isolated Co adatom on Ru(0001) with 25% Ni in the top layer; r2SCAN+rVV10 (remark: not checked against measurements; the added element's arrangement is assumed); E_a for hopping along the fast-diffusion direction 0.228 eV
an adlayer of dmap on Cu(111), 0.9 nm² cell, dmap: 1-dimethylamino-2-propoxide; rev-vdW-DF2; φ (coverage 1.1 nm⁻²) 3.65 eV; average net Bader charge on each adsorbate at 1.1 nm^-2 -0.53 e; φ (coverage 2.2 nm⁻²) 3.39 eV; average net Bader charge on each adsorbate at 2.2 nm^-2 -0.57 e; φ (coverage 3.3 nm⁻²) 3.19 eV; average net Bader charge on each adsorbate at 3.3 nm^-2 -0.58 e
InMe3 adsorbed on diamond(100)-(2×1), with one H on each dimer atom, molecularly adsorbed at 0.99 per nm²; r2SCAN+rVV10; shortest nonbonded In···H distance between adsorbate In and surface H 2.90 Å
non-crystalline SiO2 with 4.1 surface OH groups per square nanometer, reaction O-H* + AlMe3 → O-AlMe2* + CH4 (AlMe3 = trimethylaluminium) at a full inhibitor layer of bis(dimethylamino)dimethylsilane (bound by SiMe2(NMe2)2 + H* → SiC4H12N* + C2H7N; 2.1 per nm²), less one molecule per cell,, 1.45 nm² slab cell, gas phase at 10 Pa; transition-state theory on optB88-vdW//r2SCAN+rVV10 (remark: not checked against measurements; one patch of a glass that a learned potential made; the reference layer relaxed to a lower form; the slab has a lower form; with estimated vibrations); Arrhenius activation energy E_a with the adsorbed state as initial state, T = 250 °C 0.67 eV; decadic logarithm of the rate coefficient in s⁻¹ for reaction out of the adsorbed state at 250 °C 6.6; log10 of the rate constant of the reverse reaction in s⁻¹ at 250 °C -4.8; Arrhenius activation energy for desorption of the gaseous product at 250 °C 0.11 eV; 250 °C desorption rate constant of the gaseous product, as log10(k/s⁻¹) 11.8; log10 of the fraction of impinging molecules that react at 250 °C -0.5
monoclinic InAl7N8 [Cm], B-on-N substitution, chemically ordered alloy, 2a site, 4 Al neighbors, mean bond length 1.94 Å; r2SCAN with HSE06 band edges; E_ZPL (electron capture, initial charge +1) 2.64 eV; reorganization energy for electron capture by the q = +1 defect 0.71 eV; ⟨ħω⟩ (e⁻ capture, initial q = +1) 63 meV; lower bound on the Huang–Rhys factor S for electron capture in charge state +1 11.2; classical activation energy for non-radiative electron capture by a centre of charge +1 1.31 eV; FWHM at 300 K of the luminescence from electron capture by a centre of charge +1 0.54 eV
substitutional defect Ti_Se in an unsupported 2H-MoSe2 sheet one monolayer thick; hybrid DFT (HSE06) (remark: a lower bound, as the guest's own compounds aren't counted; not checked against measurements); E_form (neutral, Mo-rich, hcp Ti reservoir) 1.21 eV; E_form (neutral, Se-rich, hcp Ti reservoir) 2.37 eV
interstitial H in amorphous In-Ga oxide (In:Ga = 1:5), 180-atom sample no. 2; HISS (remark: a learned potential made the glass; the activation energy is too high, to judge by measurements); long-range migration barrier from the lowest-energy site, charge state +1 1.37 eV
HfZrO4 [P-1], Bi on Zr's site, an ordered alloy; r2SCAN with HSE06 band edges (remark: spin-orbit coupling matters here, and is left out; the host's gap may be too narrow; this method missed its lab check); transition level ε(1+/1-) measured from the VBM 1.94 eV; transition level ε(1+/1-) measured down from the CBM 3.44 eV
gas-phase reaction Si2Cl6 + HF → Si(SiCl3)FCl2 + HCl; ωB97M-V//PBE0-D3(BJ) (remark: not checked against measurements; the barrier from the reactants' complex may be much higher); ΔH^‡ at 298 K for one step, referenced to isolated reactants 97.4 kJ mol⁻¹; ΔG‡ (298 K, 1 bar), one step, relative to separated reactants 137 kJ mol⁻¹; ΔG‡ (500 K, 1 bar), one step, relative to separated reactants 164 kJ mol⁻¹; ΔG‡ (700 K, 1 bar), one step, relative to separated reactants 191 kJ mol⁻¹
the gas-phase abstraction TaCl5 + SiH3 → TaCl4 + SiH3Cl; collision theory for hard spheres 5 Å across (remark: not checked against measurements; no saddle was found, and the real rate may be far lower); log10 of the upper-bound bimolecular rate constant in cm³/(molecule·s) at 100 °C (high-pressure limit) -9.4; log10 of the upper-bound bimolecular rate constant in cm³/(molecule·s) at 200 °C (high-pressure limit) -9.3; log10 of the upper-bound bimolecular rate constant in cm³/(molecule·s) at 300 °C (high-pressure limit) -9.3; log10 of the upper-bound bimolecular rate constant in cm³/(molecule·s) at 400 °C (high-pressure limit) -9.3
gaseous ZnEt(OH), name: ethyl(hydroxo)zinc; ωB97X-D3(BJ); zinc–carbon distance (centre to ligand) 1.932 Å; Zn–O separation 1.784 Å; carbon–zinc–oxygen angle 176 °
added Rb atom in a-InGaZnO4, defect charge +1, ensemble average over cells; r2SCAN+rVV10 on r2SCAN geometries (remark: not checked against measurements; a learned potential made the glass; a lower path may be missing); energy barrier to migrate 10 Å from the most stable site 3.72 eV
Al(100) surface carrying 18.9 adsorbed oxygen atoms per nm², with no termination before adsorption, reaction O(g) → O(surface), periodic surface cell, 1.27 nm² in area; r2SCAN+rVV10 (remark: this method missed its lab check; a rebuilt layer, which a real surface needn't reach); mean energy change of the reaction on going from zero to this coverage -7.99 eV
aqueous [Sn(HO2)(OH)4(H2O)]⁻, octahedral, singlet, ligand bound by 1 O, protonated at O; ligand, in any protonation state: peroxide; B3LYP-D4/C-PCM with no outer waters; Sn–ligand bond length (O donor) 2.122 Å; shortest tin–hydroxide bond length 2.038 Å; longest Sn–OH bond length 2.079 Å; Sn–OH₂ distance 2.365 Å
reaction MoCp2(NH)* → MoCp2* + NH* on Mo/N-terminated β-Mo2N(001); harmonic transition-state theory on r2SCAN+rVV10//rev-vdW-DF2 (remark: the same calculation in rev-vdW-DF2 missed its lab check on barriers; the program warned about an electronic state; the barrier may be far too high, as the path may not begin at the reactant's lowest pose); log10 k_fwd (s⁻¹) at 200 °C 5.4; log10 k_fwd (s⁻¹) at 300 °C 6.7; log10 k_fwd (s⁻¹) at 400 °C 7.7
3C-SiC [F-43m], Au-on-C substitution, defects of charge +3 at 1 × 10²⁰ cm⁻³, no scattering by free electrons or holes; r2SCAN + T-matrix and Boltzmann transport (remark: this method missed its lab check on dopants that give free carriers; the defect's scattering is probably a little low); mean inverse phonon lifetime at 2 THz from defect-induced force-constant changes alone 0.19 ns⁻¹; mean inverse phonon lifetime at 3 THz from defect-induced force-constant changes alone 1.2 ns⁻¹; mean inverse phonon lifetime at 4 THz from defect-induced force-constant changes alone 6.0 ns⁻¹; mean inverse phonon lifetime at 6 THz from defect-induced force-constant changes alone 230 ns⁻¹; mean inverse phonon lifetime at 8 THz from defect-induced force-constant changes alone 110 ns⁻¹; mean inverse phonon lifetime at 12 THz from defect-induced force-constant changes alone 100 ns⁻¹
InP [F-43m], slip by 1/2[1-10] on (111), in the shuffle set, with 2×10²⁰ free holes per cm³; LDA on r2SCAN geometries (remark: not checked against measurements); γ_us (normal and lateral relaxation) 821 mJ/m²
amorphous In-Ga-Zn oxide (In:Ga:Zn = 1:3:6), Zn atom (bonded to 4 O; to 5 O without the defect; 2.01 Å from the defect) at an O vacancy (charge +2; the missing O was bonded to 1 Ga and 3 Zn; nearest metals Zn at 2.0 Å, Zn at 2.5 Å, Zn at 2.7 Å, Ga at 2.8 Å and Ga at 3.1 Å); DFT (r2SCAN) (remark: such values missed their lab check; a learned potential made the glass; includes a lasting rearrangement of the glass); C_Q (e²qQ/h) of ⁶⁷Zn -14.0 MHz; η (EFG) 0.15
hydroxylated monoclinic HfO2(-111) surface (2.3 terminal OH/nm², 2.3 bridging OH/nm²), surface Hf atom (bonded to 6 O, and to Cl of the adsorbate; 1.5 Å below the adsorbate-free surface's top heavy atom; one of 2 alike) beside reacted Si(nPr)Cl3 (split into C3H7Cl2Si (on Hf and O) and Cl (on Hf)), 0.76 nm⁻² coverage; HSE06 ΔSCF on r2SCAN+rVV10 geometries (remark: its lab check passed, but had no case like this; other products may be lower; less sure for a transition metal in a compound); XPS chemical shift of Hf 4f7/2 from the substrate component 0.09 eV
fcc Rh(111) / melt-quenched Ti3SiN4 (≈ 10 Å) / fcc Rh(111) trilayer, lowest-energy of 3 small models, layers bottom-up, close-packed directions parallel, leads aligned; PBEsol + Landauer transport (remark: the same calculation in r2SCAN missed its lab check on sharp joins of pure metals; a learned potential made the glass); resistance-area product 8.70 fΩ m²; R̄ 95.0 %; ballistic Landauer conductance per unit area 0.1092 ×10¹⁵ S/m²
one K atom on free-standing monolayer h-BN with a single B vacancy; rev-vdW-DF2 on r2SCAN+rVV10 geometries (remark: not checked against measurements); ΔE‡ for passage through the sheet, relative to the landing site 5.43 eV
gas-phase dissociation iPr-fmd → (CH3)2CHNCH + NiPr, parent molecule: the neutral radical of the N,N'-diisopropylformamidinato ligand; ωB97M-V//ωB97X-D3(BJ) (remark: not checked against measurements); ΔE_diss(0 K) 3.65 eV
antiparallel bilayer of MgCl2 on H-MoTe2 sliding from AbA BaC to AbA CbA stacking, stacking notation starts at the bottom, capitals mark anions, common in-plane lattice imposed on the layers; r2SCAN+rVV10 (remark: not checked against measurements); lattice parameter a 3.562 Å; biaxial strain of the H-MoTe2 layer 0.72 %; biaxial strain ε applied to the MgCl2 layer -1.41 %; Δ(V_vac,top − V_vac,bottom) 23.1 mV; switchable 2D polarization (half the absolute change in out-of-plane dipole moment per unit area) 0.102 pC/m; interlayer E_bind for AbA BaC stacking 14.11 meV Å⁻²
C54 TiSi2(001) / one sheet of graphene / C54 TiSi2(001) junction, listed from the bottom up, matched at 1:4:1 surface cells, strained by up to 1.8%, each crystal's close-packed rows turned from the last one's by 29° then 29°, with a the shortest axis and c the longest, taking the sheet's zigzag rows; vdW-DF-cx (remark: the same calculation in r2SCAN missed its lab check; an idealized interface); work of adhesion (between the graphene and the upper TiSi2) 0.64 J/m²
protonolysis channel of the gas-phase WCl6 + CH3CH(CH3)OH reaction leading to W(CH3CH(CH3)O)Cl5 + HCl; ωB97M-V//ωB97X-D3(BJ) (ωB97X-V for some structures) (remark: this method missed its lab check on activation energies); enthalpy of activation at 298 K (singlet pathway, from separated reactants) 54.4 kJ mol⁻¹
reaction GeBr2I2(g) + e⁻ → GeBrI2(g) + Br⁻(g); B2GP-PLYP-D3(BJ)//ωB97X-D3(BJ) (remark: not checked against measurements); thermodynamic threshold energy at 0 K -0.26 eV
amorphous InGaZnO4 (cooled at 270 K/ps), In atom (neighbours O at 2.07, 2.10, 2.16 and 2.17 Å; H at 1.78 Å; nearest metal Zn at 3.14 Å; 1.78 Å from the defect) at an O vacancy holding one H (charge +1; as H on metal; the missing O was bonded to 2 In, 1 Ga and 1 Zn; nearest metals In at 2.0 Å, Zn at 2.2 Å, In at 2.8 Å, Ga at 3.3 Å and Ga at 3.5 Å); HSE06 on r2SCAN geometries (remark: such values missed their lab check, which had only other elements; a learned potential made the glass; includes a lasting rearrangement of the glass; the sign means little, as η is near 1); C_Q (e²qQ/h) of ¹¹⁵In -253 MHz; η (EFG) 0.99
isolated neutral O–Ir atom pair, head-on impact, CM-frame energies, lowest electronic state obtained; scalar-relativistic LDA (remark: not checked against measurements); classical turning point at 300 eV 0.681 Å; classical turning point at 1000 eV 0.485 Å; classical turning point at 3000 eV 0.3294 Å
an O vacancy with added N near the interface of amorphous HfO2 on amorphous InGaZn4O7, 0.6 Å into the amorphous InGaZn4O7 from interface 1; hybrid DFT (HSE06) (remark: one site in one model; the glass itself may hold the carrier; its depth differs with its charge; this method missed its lab check); ε(+2/+1) − E_VBM, a-InGaZn4O7 1.56 eV
amorphous Si3N4 with 4.3×10¹⁴ cm⁻² NH2 and 4.3×10¹⁴ cm⁻² NH, reaction [C5H7O2]* + Mo(CO)6 → [C5H7O2]Mo(CO)5* + CO at a full inhibitor layer of acetylacetone (enol) (bound by Hacac + NH2* → C5H7O2* + NH3; 3.4 per nm²), less one molecule per cell,, 1.16 nm² of surface per supercell; r2SCAN+rVV10 (remark: an unconfirmed saddle; one patch of a glass that a learned potential made; the slab has a lower form); Bader net atomic charge of the reacting O at the saddle point -1.21 e; Bader net atomic charge of the reacting Mo at the saddle point 1.50 e; Bader net atomic charge of the reacting C at the saddle point 1.12 e
isolated neutral Lu–Os atom pair, lowest state found, E(AB) − E(A) − E(B); scalar-relativistic MP2 (remark: not checked against measurements; lacks spin-orbit coupling, which matters here; far from CCSD(T), as second order isn't enough); two-body interaction energy at 1.5 Å separation 14.56 eV; two-body interaction energy at 1.6 Å separation 5.986 eV; two-body interaction energy at 2 Å separation -4.202 eV
Ge/Ti co-substituted Pca2₁ ZrO2 (Ge on 3.12% of cation sites, Ti on 3.12% of cation sites), zero stress, one Zr30GeTiO64 special quasirandom structure (SQS); DFT (PBEsol) (remark: not checked against measurements); polycrystalline bulk modulus in the Hill approximation 181 GPa; shear modulus (Voigt–Reuss–Hill average) 94 GPa